Computed values

(010) CoPZr2 surface in P21/m, no. 11, film thickness 3.6 Å | LDA (remark: doubtful: it includes the strain energy of another functional's geometry) | surface formation energy 2.26 J/m2
K3SbSe4 in R3c, Si substituting for Sb, 1 in 4 | PBE | unit cell dimension a 11.80 Å | cell length c 13.39 Å | mean distance between the dopant and its 4 nearest neighbours 2.300 Å | ΔV/V (per-atom volumes) -0.922 %